Computed values

Ba2AuP (Fm-3m) by r2SCAN meta-GGA → lowest optical phonon at the zone centre (negative if imaginary) 63.59 cm⁻¹, mean electronic relative permittivity 14.68, long-wavelength refractive index (mean over directions) 3.832, birefringence (extraordinary less ordinary index) 0.000
CrB3 (R-3m) by HSE06 hybrid DFT → lowest optical phonon at the zone centre (negative if imaginary) 310.2 cm⁻¹
Mg2TiCu (I4/mmm) by PET-OMat-S (machine-learned potential) → lowest optical phonon at the zone centre (negative if imaginary) 72.58 cm⁻¹
KGaTe2 (I-42d) by PET-OMat-S+D3(BJ) (machine-learned potential) → lowest optical phonon at the zone centre (negative if imaginary) 31.81 cm⁻¹
Cu6SnWSe4S4 (Imm2) by HSE06 hybrid DFT → lowest optical phonon at the zone centre (negative if imaginary) 49.44 cm⁻¹
BaAgAuF6 (C2), applied [001]–[010] shear of +4.5% by SevenNet-l3i5 (machine-learned potential) → lowest optical phonon at the zone centre (negative if imaginary) 46.44 cm⁻¹
MoAgGa2 (P4/mmm) by GGA-PBEsol → lowest optical phonon at the zone centre (negative if imaginary) 126.9 cm⁻¹, resistivity from phonons at 300 K (in the basal plane) 21.84 μΩ cm, resistivity from phonons at 300 K (along c) 18.21 μΩ cm, electron-phonon coupling constant λ 0.525, electrons' mean free path at 300 K 6.858 nm
CsRbK2ZnP2 (R3m) by DFT-LDA → lowest optical phonon at the zone centre (negative if imaginary) 36.03 cm⁻¹
SrAgO2 (P4/mmm), uniaxial strain ∥ [001]: +0.8% by BEEF-vdW → lowest optical phonon at the zone centre (negative if imaginary) 64.85 cm⁻¹
Hg2SeTe (R3m), using the Cd2SeTe cell parameters by GGA-PBEsol → lowest optical phonon at the zone centre (negative if imaginary) 16.38 cm⁻¹
K2Cd2OSe2 (C2/m), +3% (010) biaxial strain, out-of-plane dimension fixed by SevenNet-0 (machine-learned potential) → lowest optical phonon at the zone centre (negative if imaginary) 57.88 cm⁻¹
CuAl3P2Se2 (P-4m2), +2% isotropic strain within the (001) plane by GGA-PBEsol → lowest optical phonon at the zone centre (negative if imaginary) 60.38 cm⁻¹
Mg3Zn3S2Se4 (Cm), +1% uniaxial strain along [010] by r2SCAN meta-GGA → lowest optical phonon at the zone centre (negative if imaginary) 54.72 cm⁻¹
NaAlHfO4 (I-4) by r2SCAN meta-GGA → lowest optical phonon at the zone centre (negative if imaginary) 129.3 cm⁻¹
TiZnBi (I4/mmm), applied [110]–[001] shear of +1.8% by r2SCAN meta-GGA → lowest optical phonon at the zone centre (negative if imaginary) 67.46 cm⁻¹
Mn2GaSi (P4/mmm), using the Mn2AlSi cell parameters by optPBE-vdW → lowest optical phonon at the zone centre (negative if imaginary) 173.2 cm⁻¹